When ZrSn3O8 [I-42m] is calculated with MACE-MPA-0 (machine-learned potential) (remark: doubtful: the cell and its end members may not have kept one structure), the mixing enthalpy with respect to P42/nmc ZrO2 and P42/nmc SnO2 is 5.011 meV per atom.